Q: What does GGA-PBEsol give for A15 V3As (Pm-3n, No. 223) (relaxed using the r2SCAN functional)?
A: The specific Sharvin conductance, (001) plane is 0.310 ×10¹⁵ S/m², the specific Sharvin conductance, (110) plane is 0.317 ×10¹⁵ S/m² and the specific Sharvin conductance, (111) plane is 0.328 ×10¹⁵ S/m².